Calculated properties

(111) face of Si with one Si–H bond per top-layer atom, ordered monolayer of the alkene C8H7F9 (Si-H* + R-CH=CH2 → Si-CH2CH2R*, R = 1H,1H,2H,2H-perfluorohexyl), 1-molecule cell, 2.61 molecules/nm² | rev-vdW-DF2 | number of gauche bonds in the tails: 0 per cell | mean number of bonds to the surface: 1 per molecule | bond length from the molecule's C to the surface's Si: 1.92 Å
bare RuAl(110), ordered monolayer of the phosphonic acid C4H11O3P (R-PO(OH)2 → RPO3* + H2, R = butyl), 3.99 molecules per nm², 1 per cell | rev-vdW-DF2 (remark: r2SCAN+rVV10's magnetism here may be an artefact) | number of gauche bonds in the tails: 0 per cell | mean number of bonds to the surface: 4 per molecule | mean bond length from the molecule's O to the surface's Al: 1.91 Å | mean bond length from the molecule's O to the surface's Ru: 2.29 Å